First-principles data

formula	symmetry	case	theory	remark	result
AlHBrI	P-3m1	-	rev-vdW-DF2	-	volume 20.1 Å^3/atom
ordered Mg0.4Cd0.2Hg0.4Te	F222	-	CAM-B3LYP	doubtful: it includes the strain energy of another functional's geometry	relative energy vs. C222 ordering -2.686 meV/atom
BaZn2	Imma	-	DFT-HSE06	-	bulk modulus B0 27 GPa
V4CrMn3	P4/mmm	-	PET-OMat-S (machine-learned potential)	-	volume 12.0 Å^3/atom
PuRu	Pm-3m	uniaxial strain ∥ [110]: +2.4%	DFT-PBEsol	doubtful; without LO-TO splitting	highest-frequency Γ mode without LO–TO splitting 125 cm^-1
Au2ZnSiS3Se	Cm	-	evGW0@r2SCAN	-	theoretical electronic band gap 1.92 eV
magnesium telluride (MgTe)	P4_2/mnm	uniaxial strain ∥ [100]: -0.5%	r2SCAN+SOC	-	strain energy Es -0.032 meV/atom; uniaxial tensile stress (negative in compression) -0.009 GPa
MgPt2Ni	P4/mmm	ferromagnetic (001) planes stacked antiferromagnetically	DFT-HSE06	doubtful: it includes the strain energy of another functional's geometry	energy with respect to the ferromagnetically initialized state -21.72 meV per Ni atom